Computed values

DFT-HSE06 predicts that substitutional Al on the Hf site paired with substitutional W on the Hf site in m-hafnium oxide (charge -1, spin 1, about C1 symmetry, nucleus: Hf with 7 O at 2.02 to 2.32 Å, 3.35 Å from the atom with the most spin) (remark: hardly checked against measurements for such a metal; the isotropic part lacks core polarization) has a smallest-magnitude principal value of the ¹⁷⁷Hf hyperfine tensor of 5.50 MHz, a ¹⁷⁷Hf principal hyperfine coupling constant (middle by magnitude) of 5.87 MHz and a largest-magnitude principal value of the ¹⁷⁷Hf hyperfine tensor of 6.17 MHz.
DFT-r2SCAN gives Nb in the symmetric tilt Σ3(112)/[11̄0] GB of fcc Rh (most stable solute configuration, Γ = 1/0.71 atoms/nm²) a d_min(Nb-Rh) at the Nb solute of 2.61 Å, a q_Bader of the Nb solute of 1.51 e and a Voronoi volume V_V of solute Nb of 15.2 Å³.
rev-vdW-DF2 predicts that the band of the O-C stretch of CH3 bonded to O (mixed with the Hf-O stretch of O bonded to C and Hf; the highest in wavenumber of 3 such; one mode per cell) at the reacting site before the step O-Hf(OMe)3* + H2S → O-Hf(OMe)2(SH)* + MeOH (earlier: Hf(OMe)4 monomer binds at O-H and loses OMe as MeOH) on α-cristobalite SiO2(101) with 4.9 single silanols per nm² (1.6 nm² cell) (remark: such values missed their lab check in r2SCAN+rVV10) has a harmonic frequency of 1174 1/cm.
r²SCAN+rVV10 on rescaled r²SCAN geometries gives He trapped at a vacancy of Co in CoSi (space group P213) (remark: not checked against measurements) a log₁₀ c_v for 50% He trapping at 100 °C (c_v in vacancies per host atom) of -51.8, a log₁₀ c_v for 50% He trapping at 400 °C (c_v in vacancies per host atom) of -28.5 and a log₁₀ c_v for 50% He trapping at 800 °C (c_v in vacancies per host atom) of -17.7.
ωB97M-V/SMD//B3LYP-D4 predicts that the breaking by OH⁻ in the presence of N(CH₃)₄⁺, in water, of the Si-Si bond of a corner SiH-Si on a ten-atom silicon cage capped with H (a (111)-face cluster model of silicon) (3 extra explicit H2O, [preassociated etchant] = 1 M, associative mechanism) (remark: this method missed its lab check) has a gas-phase electronic contribution to ΔG‡ at 25 °C of -74.2 kJ/mol, a solvation part of ΔG_act (continuum model, T = 25 °C) of 58.5 kJ/mol, a zero-point component ΔE_ZPE of the Gibbs activation energy at 25 °C of 7.3 kJ/mol, a thermal contribution to the activation enthalpy (excluding zero-point energy) at 25 °C of -0.4 kJ/mol and a −TΔS contribution to ΔG‡ at 25 °C of 58.7 kJ/mol.
PBEsol ΔSCF on r²SCAN+rVV10 geometries predicts that an F atom (bonded to Ta; F-Ta 1.88 Å; one of 4 alike) of intact adsorbed TaF5 on Si(111), with one H on each top Si atom (coverage 0.87 per nm²) (remark: not checked against measurements) has a F 1s binding energy shift with respect to the mean F bonded to Ta in the free TaF₅ molecule (5 atoms) of -2.62 eV.
PBE0-D3(BJ)/SMD//B3LYP-D4 predicts that the aqueous cleavage of the Si-Ge bond of SiH(GeH3)F-GeH3 (a cluster model of SiGe) by OH⁻ (3 further explicit waters, etchant at 1 mol/L, associative path) (remark: this method missed its lab check; the change with temperature is unreliable; ωB97M-V's barriers for Ge and SiGe are far above those from measured etch rates) has a log₁₀(k_TST/s⁻¹) per bond (80 °C, [etchant] = 1 M) of 6.2.
DFT-r2SCAN predicts that a V_O–H complex near the Si(001)/HfSiO₄ interface (depth 0.4 Å into a-HfSiO₄ above interface 1, the upper Si(001) face) (remark: one site in one model; not checked against measurements) has an E_bind (isolated H atom reference, E_F = E_VBM(Si), > 0 if bound) of 2.96 eV, an E_b vs. free H atom (E_F at Si midgap, positive if bound) of 2.58 eV and a hydrogen binding energy referenced to the free atom for a Fermi level at the silicon conduction band edge (positive when bound) of 2.20 eV.
r²SCAN+rVV10//rev-vdW-DF2 gives the reaction Ru(dmbd)(CO)3* + O* → Ru(CH3C(CH)C(CH2)CH3)(CO)3* + OH* on Ru(10-15) (dmbd: 2,3-dimethylbutadiene) (remark: the same calculation in rev-vdW-DF2 missed its lab check; the barrier may be far too high, as the path may not begin at the reactant's lowest pose) a ΔE‡ from the separately adsorbed reactants of 1.80 eV.
HSE06 on r²SCAN+rVV10 geometries predicts that wurtzite-type AlN with gallium substituted on 16.7% and lutetium on 16.7% of the cation sites (zero stress, single Al₃₂Ga₈Lu₈N₄₈ SQS, lowest-energy unconstrained switching path found, 48 f.u. reversed) (remark: not checked against measurements) has a polarization switching barrier of 67.5 meV per formula unit.
RPBE//r²SCAN+rVV10 predicts that the reaction N(surface) + 3 HF(g) → 3 F(surface) + NH3(g) on AlN(0001) with a 3/4 ratio of F to top-layer Al, after replacement of 3.0 N per nm² with 3 F per N (1.00 nm^2 surface supercell) (remark: not checked against measurements; a rebuilt layer, which a real surface needn't reach; the polar slab has an unscreened field) has a mean energy change of the reaction on going from zero to this coverage of -3.54 eV and a mean differential reaction energy over the coverage step from 2.0 per nm² to this coverage of -3.55 eV.
r²SCAN with half a core hole gives an O atom (neighbours Zn at 1.91 Å (which has 4 O), Zn at 1.93 Å (4 O), Zn at 1.98 Å (4 O), Zn at 1.99 Å (4 O)) in amorphous In-Zn mixed oxide with a molar In-to-Zn ratio of 1:3 (undefected host, quenched structure no. 7, broadening width 1 eV, energies corrected to reproduce the experimental peak in ZnO) (remark: not checked against measurements; a learned potential made the glass) an oxygen K-edge photoabsorption cross section at peak 1 of 3 of 1.16 Mb, an O K-edge XANES peak height (absolute cross section, 2nd of 3 peaks) of 1.05 Mb and a maximum cross-section of the 3rd of 3 peaks in the O K-edge absorption spectrum of 0.52 Mb.
PBEsol on r²SCAN+rVV10 geometries gives a substitutional Gd atom occupying the Hf site at the (011) wall between head-to-tail 90° domains in polar orthorhombic Hf₀.₅Zr₀.₅O₂ (Pca21) (a twin that exchanges b and c, by the operation (a,c,b), cations ordered in planes that alternate along a, charge -1, defect at (0, 0, 0) of the non-polar parent's cell, one defect per 75 Å² of wall) (remark: not checked against measurements; the periodic cell distorts the wall's potential step; the wall slides freely from some places; a deeper place may be missing; uncorrected for its images' field, which can attract the wall) a domain-wall binding energy of the defect (positive = bound) of 0.066 eV.
ωB97M-V/C-PCM//B3LYP-D4 gives the reaction Si(SiH₃)F₂-SiH₃ + HF₂⁻ (Si-Si cleavage, aqueous, Si cluster model) (1 extra explicit H2O, 1 M etchant, associative mechanism) (remark: this method missed its lab check; with so few waters the barrier may be far off) a Gibbs energy of activation at 25 °C taken as the largest increase from the reactants or any preceding minimum of 54.2 kJ/mol and a log₁₀(k_TST/s⁻¹) per bond (25 °C, [etchant] = 1 M) of 3.3.
transition-state theory on PBEsol with r²SCAN+rVV10's prefactor gives one Co atom adsorbed on two Nb monolayers grown pseudomorphically on Mo(110) (remark: not checked against measurements; functionals disagree on its spin; the added element's arrangement is assumed) a hopping rate per path in the easiest direction at 25 °C of 85000 s⁻¹, a hopping rate per path in the easiest direction at 100 °C of 2.4e+06 s⁻¹, a hopping rate per path in the easiest direction at 250 °C of 1.1e+08 s⁻¹ and a hopping rate per path in the easiest direction at 400 °C of 8.9e+08 s⁻¹.
optB86b-vdW on r²SCAN geometries predicts that iridium impurity atoms dissolved in Al₃Ni₂ (space group P3̄m1, No. 164) (chemical-potential range limited by precipitation of the pure elements or by vacancies forming spontaneously, without other compounds as competing phases) (remark: the same calculation in r2SCAN missed its lab check) has an equilibrium activation energy Q for diffusion via Ni vacancies in the Ni-rich limit, measured from its lowest-energy site of 4.88 eV and an equilibrium activation energy for diffusion by the Ni vacancy mechanism, relative to its most stable site (Al-rich limit) of 3.34 eV.